First-principles data

Ge_V (5-fold site) in lithium trivanadate (No. 11) (1-in-12 replacement) was studied in LDA (remark: doubtful: differences from other cells or methods may come from unequal k-meshes, smearings or other settings), where its max. atomic spin moment m_s equals 0.434 Bohr magnetons.
Within vdW-DF-cx, MgV2ZrO6 (No. 146) is found to have a max. atomic spin moment m_s of 1.832 Bohr magnetons.
Within HSE06, RbK2OsO4 (No. 119) is found to have a max. atomic spin moment m_s of 0.705 Bohr magnetons.
Within r²SCAN, stannite-type copper cobalt tin selenide is found to have a max. atomic spin moment m_s of 2.312 Bohr magnetons.
Within LDA+U, YUO4 (No. 141) is found to have a max. atomic spin moment m_s of 0.884 Bohr magnetons.
Within r²SCAN0, SrFeRuO6 (No. 149) is found to have a max. atomic spin moment m_s of 3.052 Bohr magnetons.
ZnReF6(11-20) surface (No. 148) (7.8 Å thin film) was studied in PBEsol, where its max. atomic spin moment m_s equals 1.683 Bohr magnetons.
Within r²SCAN, RbCrI3 (P-1) is found to have a max. atomic spin moment m_s of 3.814 Bohr magnetons.